## CuZr in Pm-3m, +4.5% uniaxial strain along [111], other dimensions held
WC results
density of states within about 0.2 eV of the Fermi level: 1.417 states/eV per atom
mean Fermi velocity: 2.882 10⁵ m/s
energy relative to the unstrained cell: 19.86 meV/atom
uniaxial stress, positive in tension: 7.637 GPa

## CdNi5 in P-62m
MS-PBEl results
density of states within about 0.2 eV of the Fermi level: 1.187 states/eV per atom
spin polarisation near the Fermi level: -68.45 %
largest spin moment on one atom: 0.642 μB

## Al4RhCoIr in Amm2, -1% biaxial strain in the (001) plane
PBEsol results
density of states within about 0.2 eV of the Fermi level: 0.411 states/eV per atom
energy relative to the unstrained cell: 3.221 meV/atom
mean in-plane stress, positive in tension: -3.770 GPa

## TiVSi in P4/nmm
HISS results
density of states within about 0.2 eV of the Fermi level: 0.412 states/eV per atom

## Hf4Si2CP in P-3m1
optB86b-vdW results
density of states within about 0.2 eV of the Fermi level: 0.472 states/eV per atom

## AuTmGe in P6_3mc
HSE06 results
remark: doubtful: the average over energy may be far from the value at the Fermi level itself, and can even change the other way
density of states within about 0.2 eV of the Fermi level: 0.928 states/eV per atom
spin polarisation near the Fermi level: -85.96 %

## AuMgP in P6_3/mmc, at 4 GPa
vdW-DF2 results
density of states within about 0.2 eV of the Fermi level: 0.265 states/eV per atom

## La2CoNiCu2Si4 in P4mm
LDA results
remark: doubtful
density of states within about 0.2 eV of the Fermi level: 0.534 states/eV per atom